LaCoGe3 [I4mm], (100) surface, 4.3 Å film by HSE03 → density of states within about 0.2 eV of the Fermi level 0.696 states/eV per atom
CdLiAgSiSe2S2 [P1, #1] by r2SCAN → mean distance from Se to its 4 nearest neighbours 2.535 Å
K3H2F (1 0 0) surface [Immm, #71], 5.8 Å thick film by HSE06 → ionization energy 4.06 eV
Ta2Y5LaO14 [P1, #1], closely spaced dopants by HSE06 (remark: doubtful: the reference from which the result counts may be unsound) → interaction energy of the pair (negative for attraction) 0.585 eV
Na2AcBiSe4 [P2/m], neutral O interstitial, 32-atom cell, from the pure elements by MACE-MPA-0+D3(BJ) (machine-learned potential) → defect formation energy -1.21 eV
BiSnSe [P3m1, #156], 2D form, 1-layer-thick film by mTASK (remark: doubtful) → ionization energy 2.62 eV
CuAg2Co (11-20) surface [R3m, #160], 8.1 Å thick film by r2SCAN → net moment 0.49 μB/atom
GaIn2TeSe2 [Cm, #8] by PET-OMat-S+D3(BJ) (machine-learned potential) (remark: without LO-TO splitting) → top optical phonon 247 cm-1